Calculated properties

We ran RPBE on Pt₂Ni₂SiGe₃ (Pm) (remark: doubtful: it includes the strain energy of another functional's geometry) and found that its formation energy per atom is -0.4 eV per atom.

When MoWNi (P3m1) is calculated with PET-OMat-S (machine-learned potential), the formation energy per atom is 0.3 eV per atom.

We ran r2SCAN+rVV10 on magnesium dititanate (Pmmn) (remark: doubtful: it includes the strain energy of another functional's geometry) and found that its formation energy per atom is -3.2 eV per atom. In the lab, MgTi2O5 (Cmcm) shows a formation enthalpy of -2509.3 kJ/mol, or -3.251 eV/atom (298 K, solution calorimetry).

When Pb₃SnHf₂O₉ (P4/mmm) is calculated with PW91 (remark: doubtful: it includes the strain energy of another functional's geometry), the formation energy per atom is -2.2 eV per atom.

When LiHf5 (P-62m) is calculated with DFT (PBE), the formation energy per atom is 0.2 eV per atom.

We ran SCAN on Al4C2Sn (R3m) (remark: doubtful: it includes the strain energy of another functional's geometry) and found that its formation energy per atom is 0.0 eV per atom.

When Ni₄GeSi₃ (Pm) is calculated with rSCAN (remark: doubtful: it includes the strain energy of another functional's geometry), the formation energy per atom is -0.4 eV per atom.

We ran DFT (PBEsol) on AgZn₂GaO₄ (P2/m) and found that its formation energy per atom is -1.2 eV per atom.

When BNbO4 (I41/amd) is calculated with DFT-LDA, the formation energy per atom is -3.2 eV per atom.

We ran r2SCAN+rVV10 on BiVSe₄ (Cmmm) (remark: doubtful: it includes the strain energy of another functional's geometry) and found that its formation energy per atom is -0.3 eV per atom.

When Al₈P₃As₅ (R3m) is calculated with PET-MAD-S 1.6+D3(BJ) (machine-learned potential), the formation energy per atom is -0.6 eV per atom.

When Si3C2Ge (P3m1) is calculated with DFT-LDA (remark: doubtful: it includes the strain energy of another functional's geometry), the formation energy per atom is 0.1 eV per atom.